First-principles data

| crystal | space group | case | theory | remark | result |
|---|---|---|---|---|---|
| I:CdSe in the wurtzite (P6₃mc) structure at [I] = 2.4×10²⁰ cm⁻³, i.e. 1.39% of the Se sites | - | ordered neutral dopants, r2SCAN+rVV10 lattice parameters of the pristine host, spin-orbit coupling neglected | TASK on r2SCAN geometries | the same calculation in HSE06 missed its lab check | computed bandgap shift upon doping, measured between the host-like band edges -0.010 eV |
| clean Pt(111) | - | ordered monolayer of the carboxylic acid C19H38O2 (R-COOH → RCOO* + ½ H2, R = octadecyl) | BEEF-vdW on rev-vdW-DF2 geometries | not checked against measurements; a small difference, which magnifies errors | energy change per molecule added on taking the packing density from 3.75 to 4.28 per nm² (negative if energy is released) -1.5 eV; energy change per molecule added on taking the packing density from 4.28 to 5.00 per nm² (negative if energy is released) 0.4 eV |
| HfZrO4 | Cmmm | interstitial W | HSE06 | a lower state may be missing; spin-orbit coupling matters here, and is left out; less sure for a partly filled d or f shell; the carriers may be the host's own; a charge may not be stable; the host's gap may be too narrow; this method missed its lab check | trap depth E<sub>c</sub> − E<sub>t</sub> (−2/−4) 0.34 eV |
| gas-phase DEA of the β-diketonate compound Pt(OH)(acac) to neutral Pt(OH) plus the free acetylacetonate anion | - | acac: acetylacetonato | B2GP-PLYP-D3(BJ)//ωB97X-D3(BJ) | not checked against measurements | thermodynamic threshold energy at 0 K 0.77 eV |
| surface-fluorinated monoclinic HfO<sub>2</sub>(001) bearing 7.6 bridging fluorine atoms per square nanometer | - | N atom (bonded to 2 C, and to Hf of the surface) of intact adsorbed pyridine, at a coverage of 0.95/nm² | HSE06 ΔSCF on r2SCAN+rVV10 geometries | its lab check passed, but had no case like this; one of several forms of this termination; the surface is metastable, as it has a lower form | BE(N 1s) relative to E<sub>vac</sub> of the surface prior to adsorption (single-line experimental calibration) 405.67 eV |
| a single Pt adatom at a B step (with a triangular microfacet) of Al(111) | - | - | r2SCAN+rVV10 | the adatom is metastable, as it's lower once it enters or rearranges the surface | step-foot site energy referenced to the terrace -1.191 eV |
| amorphous In-Ga-Zn oxide (In:Ga:Zn = 2:3:1) | - | In atom (neighbours O at 2.07, 2.09, 2.13, 2.15 and 2.26 Å; nearest metal Zn at 3.16 Å; 4.34 Å from the defect) at an O vacancy holding one H (charge 0; as H on metal; the missing O was bonded to 2 In and 2 Ga; nearest metals Ga at 2.0 Å, In at 2.1 Å, Ga at 2.2 Å, In at 2.2 Å and Zn at 3.4 Å) | HSE06 on r2SCAN geometries | a learned potential made the glass; it may ionize in a larger cell; this form is never the stable one in HSE06 | l = 0 component of the spin population in the atom's PAW augmentation sphere 0.006 electrons; p-orbital spin population in the atom's PAW sphere 0.000 electrons; spin-up minus spin-down d occupation in the atom's PAW sphere 0.000 electrons |
| clean Mo(110) | - | band of the C-O stretch of O bonded to C and two Mo (the highest in wavenumber of 3 such; one mode per cell) at the reacting site after the step Ru(dmbd)(CO)3 → Ru(dmbd)(CO)2* + CO* (dmbd = 2,3-dimethylbutadiene), computational cell 1.1 nm² in area | r2SCAN+rVV10 | not checked against measurements; the product may have lower forms | surface-normal component of the infrared intensity per cell 13 km/mol |